Within rev-vdW-DF2//r2SCAN+rVV10, the reaction HI(g) → I(surface) + 1/2 H2(g) on Ge(100)-p(2×2) + 1.6 I/nm², adsorbed on the bare buckled-dimer surface (1.28 nm² supercell) (remark: r2SCAN+rVV10 missed its lab check on metals) is found to have an average reaction energy from zero to this coverage of -1.47 eV.